Computed values

According to rev-vdW-DF2, Ir(CH$_2$CCH$_2$)(CO)$_3$ on Ir(111) (remark: some starts fell apart, so it may be short-lived) has a shortest bond from adsorbate Ir to surface Ir of 2.64 Å, a shortest bond from adsorbate C to surface Ir of 2.01 Å, a longest Ir-C bond length within the adsorbate of 2.20 Å, a C-C bond length within the adsorbate of 1.47 Å and a longest C-O bond length within the adsorbate of 1.18 Å.